{"compound": "YSc4N5", "space_group": "I4/m", "system": "(100) surface, 7.2 Å film", "method": "HSE06", "calculated band gap [eV]": 1.70}
{"compound": "Au3In4Bi3", "space_group": "P3m1", "system": "(11-20) surface plane, film thickness 6.7 Å", "method": "HSE06", "remark": "doubtful", "N(E) within ~0.2 eV of EF [states/eV per atom]": 0.203}
{"compound": "ordered GaAs0.5Sb0.5", "space_group": "P1", "system": "Ge_Ga defect (site 8 of 8), 1/16 substitution", "method": "HSE06", "remark": "doubtful", "substitution energy [eV]": 1.55}
{"compound": "TaNb2W2Mo", "space_group": "Amm2", "system": "neutral Va_Mo defect, 24-atom host supercell", "method": "PBEsol", "N(E) within ~0.4 eV of EF [states/eV per atom]": 0.802}